DFT results

| crystal | symmetry | method | result |
|---|---|---|---|
| PtGeSe3 | C2/m, no. 12 | r2SCAN+rVV10 | distance between the nearest germanium and selenium atoms 2.37 Å; distance between the nearest platinum and selenium atoms 2.44 Å |
| Ca-Tl-Sn compound Ca6Tl5Sn | Cmmm, no. 65 | r²SCAN | distance between the nearest calcium and thallium atoms 3.29 Å; distance between the nearest calcium and tin atoms 3.32 Å |
| PbCdF4 | P4/mmm | r²SCAN | distance between the nearest cadmium and fluorine atoms 2.38 Å; distance between the nearest lead and fluorine atoms 2.52 Å |
| Ag2ZrP2O8 | P-3, no. 147 | r²SCAN | distance between the nearest phosphorus and oxygen atoms 1.50 Å; distance between the nearest zirconium and oxygen atoms 2.09 Å; distance between the nearest silver and oxygen atoms 2.22 Å |